First-principles data

Q: What does r²SCAN give for an O atom (bonded to 2 Ga and 1 Zn; to 2 Ga and 2 Zn without the defect; 3.69 Å from the defect) at interstitial H (charge +1; as a hydroxyl; nearest metals Ga at 2.5 Å, Zn at 2.5 Å, Ga at 2.7 Å, Ga at 3.4 Å and In at 3.4 Å) in InGaZnO4 (amorphous, quench rate = 270 K/ps) (remark: not checked against measurements; a learned potential made the glass; without the cell's charged background, about 0.2 eV higher per unit of positive charge; with the core hole its sign may differ)?
A: The initial-state O 1s binding-energy shift (relative to its element's mean in the defect-free film) is 0.01 eV and the initial-state O 1s binding-energy shift (relative to the same atom without the defect) is 0.15 eV.